r²SCAN shifted to the HSE06 gap predicts that Ba$_{2}$SrBN$_{3}$ (space group P4/mmm) has an ordinary index n$_{o}$ at 589 nm (E ⊥ c) of 2.25 and a c-axis refractive index at 589 nm of 2.86.
r²SCAN+rVV10 shifted to the HSE06 gap gives SrPb$_{3}$Br$_{8}$ (space group R$\bar{3}$m) an ordinary index n$_{o}$ at 589 nm (E ⊥ c) of 2.19 and a c-axis refractive index at 589 nm of 2.09.
r²SCAN+rVV10 shifted to the HSE06 gap gives Rb$_{2}$TlInSe$_{4}$ (space group I$\bar{4}$) an ordinary index n$_{o}$ at 589 nm (E ⊥ c) of 2.82 and a c-axis refractive index at 589 nm of 2.55.
r²SCAN+rVV10 shifted to the HSE06 gap predicts that La2NI2F (space group Ibam) has a refractive index at 589 nm for light polarized along a of 2.26, a refractive index along the b axis at 589 nm of 2.22 and a c-axis refractive index at 589 nm of 2.32.
r²SCAN+U shifted to the HSE06 gap predicts that MnO2 (space group Pbcn) has a refractive index at 589 nm for light polarized along a of 3.10, a refractive index along the b axis at 589 nm of 3.18 and a c-axis refractive index at 589 nm of 3.13. Measurements on MnO2 (pyrolusite, P42/mnm) find a refractive index of 2.4 (at 589 nm).
r²SCAN shifted to the HSE06 gap predicts that Ba$_{2}$LaNbO$_{6}$ (space group C2/m) has a refractive index along the b axis at 589 nm of 2.10, a n (λ = 589 nm, E at 18° to a) of 2.11 and a refractive index at 589 nm at 17° to the c axis of 2.12.
r²SCAN+U+rVV10 shifted to the HSE06 gap predicts that TlCdCoCl$_{5}$ (space group C2/c) has a n (λ = 589 nm, E at 24° to a) of 1.88, a refractive index at 589 nm at 46° to the c axis of 1.90 and a refractive index along the b axis at 589 nm of 1.91.
r²SCAN+rVV10 shifted to the HSE06 gap gives Rb$_{2}$PuBr$_{6}$ (space group P4/mnc) an ordinary index n$_{o}$ at 589 nm (E ⊥ c) of 1.96 and a c-axis refractive index at 589 nm of 1.98.
r²SCAN+rVV10 shifted to the HSE06 gap gives Rb$_{3}$SmTb$_{2}$Te$_{6}$ (space group C2/m) an index of refraction at 589 nm for light polarized perpendicular to the ab-plane of 2.58, a refractive index along the b axis at 589 nm of 2.87 and a refractive index at 589 nm for light polarized along a of 2.87.
r²SCAN+rVV10 shifted to the HSE06 gap predicts that TlCu(SO$_{4}$)(OH) (space group P2$_{1}$/m) has a n (λ = 589 nm, E at 35° to a) of 1.79, a refractive index at 589 nm at 40° to the c axis of 1.84 and a refractive index along the b axis at 589 nm of 1.88.
r²SCAN+U shifted to the HSE06 gap predicts that MnCr$_{3}$(PO$_{4}$)$_{4}$ (space group Pm) has a n (λ = 589 nm, E at 32° to a) of 1.86, a refractive index along the b axis at 589 nm of 1.87 and a refractive index at 589 nm at 33° to the c axis of 1.97.
r²SCAN+rVV10 shifted to the HSE06 gap gives K$_{2}$Cu$_{2}$ZrTe$_{4}$ (space group C222) a refractive index at 589 nm for light polarized along a of 3.14, a refractive index along the b axis at 589 nm of 3.03 and a c-axis refractive index at 589 nm of 3.12.